Simulation summary

compound  symmetry  system  method  remark  result  experimental value
La5CAs3  P63/mcm  -  r2SCAN  -  ρ 6.53 g/cm^3; energy relative to competing phases 75 meV atom⁻¹; E_coh 5.21 eV per atom; density of states at the Fermi level 0.63 per eV per atom  -
Li2MgV3O8  P4332  -  r2SCAN  the magnetic order is undecided  magnetization M 0.21 μB/atom  -
Mg2BeAs2  P-4m2  -  HSE06  -  calculated bandgap 1.07 eV  -
PtTcCl6  C2/m  -  r2SCAN+rVV10  -  ρ 4.38 g/cm^3; E_coh 3.40 eV per atom  -
TmRhBi  P-62m  -  a learned potential, on a structure that the potential relaxed and DFT didn't  -  volume after relaxation with a machine-learning interatomic potential instead of DFT 21.25 Å^3/atom; MLFF formation energy E_form of the MLFF-optimised structure without DFT re-optimisation -0.793 eV per atom; MLIP energy above competing phases (MLIP-relaxed structure, no DFT relaxation) -73 meV atom⁻¹  -
Ra2FeMoO6  R-3m  -  r2SCAN  the magnetic order is undecided  largest atomic magnetic moment 3.60 Bohr magnetons; volume magnetization μ0M 0.33 T; absolute value of the spin polarization at EF 100 %; FM stabilisation energy against the most favourable competing order 0.0 meV per magnetic atom  -
MnCr2O6  P-1  element: Cr  PBEsol+U+V (U and V by linear response)  -  maximum local magnetic moment (PBEsol+U+V) 2.86 Bohr magnetons  -
K2Cu2TiS4  P42/mcm  -  r2SCAN+rVV10  -  ρ 3.30 g/cm^3; energy relative to competing phases -60 meV atom⁻¹; E_coh 4.27 eV per atom  -
K2NaCoI6  Fm-3m  no spin  r2SCAN  -  ρ 4.08 g/cm^3; E_coh 2.43 eV per atom  -
Lu3AlO6  R-3  -  r2SCANh  -  magnetization M 0.00 μB/atom  -
YRhIn  P-62m  -  r2SCAN  -  magnetization M 0.00 μB/atom  -
Y2Co15Al2  R-3m  transition: Curie  PBE force theorem  -  paramagnetic Curie temperature θp (force theorem) 1137 K; spin-wave bandwidth (magnetic force theorem) 675 meV; magnon stiffness calculated with the force theorem 615 meV Å²  -
Li3Ni2Si3  Pn-3m  -  PBE  -  volume 11.5 Å^3/atom  -
VRuRhZn  F-43m  -  r2SCAN  -  ΔHf -0.45 eV per atom  -
Rb2TeO3  C2/m  -  r2SCAN  -  magnetization M 0.00 μB/atom  -
CaAg  Cmcm  -  r2SCAN  -  ρ 4.58 g/cm^3; energy relative to competing phases -31 meV atom⁻¹; E_coh 2.78 eV per atom; density of states at the Fermi level 0.62 per eV per atom  -
Fe7Ir8  P-3m1  -  r2SCAN  the magnetic order is undecided  magnetization M 0.19 μB/atom  -
α-LuAlB4  -  -  r2SCAN  -  ΔHf -0.54 eV per atom  -
Cl2O4  P21/m  -  r2SCAN+D4  -  ΔHf 0.15 eV per atom  -
V2O2N  C2/m  -  r2SCAN  -  ΔHf -1.99 eV per atom  -
LiLuW2O8  P2/c  -  HSE06  -  volume 12.0 Å^3/atom  -
CaIrIn  Pnma  -  r2SCAN  -  volume 21.8 Å^3/atom  -
LaCrS3  Pnma  -  PBE  -  ρ 4.84 g/cm^3; energy relative to competing phases -7 meV atom⁻¹; E_coh 4.98 eV per atom  LaCrS3 (triclinic): density 4.24 g/cm³ (single crystal, X-ray density)
CsCr2F6  P212121  -  a study of an altermagnet's splitting in HSE06 (with r2SCAN+rVV10's k-mesh correction)  from a coarse k-mesh  average altermagnetic splitting ⟨ΔE⟩ from HSE06 0.001 eV  -
Lu3RhO6  P21/c  -  r2SCAN+rVV10  -  magnetization M 0.00 μB/atom  -
Ag2S  Cmcm  -  a fit to the RPA's screening (on r2SCAN's bands)  -  screening wave vector 1.35 Å⁻¹  -
AgCo2Cl6  C2/m  -  r2SCAN+U  -  volume 23.3 Å^3/atom  -
Ni6Ga2Al5  P4/mmm  -  r2SCAN  -  ρ 6.46 g/cm^3; energy relative to competing phases 26 meV atom⁻¹; E_coh 4.55 eV per atom; density of states at the Fermi level 0.39 per eV per atom  -
NbMoO3Br5  P1  no spin  vdW-DF3-opt2  -  ΔHf -1.36 eV per atom  -
Pb3Ta4O13  R3m  -  PBE  -  ρ 8.48 g/cm^3; energy relative to competing phases -19 meV atom⁻¹; E_coh 6.51 eV per atom  -
Ca2TiReO6  P21/m  -  r2SCAN  -  ρ 5.96 g/cm^3; energy relative to competing phases 6 meV atom⁻¹; E_coh 6.23 eV per atom  -
K2PtAs2  Cmcm  -  HSE06  -  calculated bandgap 0.96 eV  -